Computed values

r2SCAN+rVV10 with HSE06 band edges predicts that the MgF2(100) [P42/mnm]/La2SiO5(010) [P21/c] interface has an Ev(film) - Ev(substrate) of -4.07 eV and an Ec(film) - Ec(substrate) of -0.679 eV.

r2SCAN+rVV10 with HSE06 band edges gives the Sb2Te3(0001) [R-3m]/RbHoS2(11-20) [R-3m] interface (remark: 4f levels left out) an Ev(film) - Ev(substrate) of 0.899 eV and an Ec(film) - Ec(substrate) of -2.04 eV.

r2SCAN+rVV10 with HSE06 band edges predicts that the Ba2TiO4(001) [P21/c]/HgCdO2(11-1) [C2/m] interface has an Ev(film) - Ev(substrate) of -0.316 eV and an Ec(film) - Ec(substrate) of 3.60 eV.

r2SCAN+rVV10 with HSE06 band edges gives the BN(0001) [P63/mmc]/GeF2(101) [P212121] interface an Ev(film) - Ev(substrate) of 0.0395 eV and an Ec(film) - Ec(substrate) of 0.415 eV.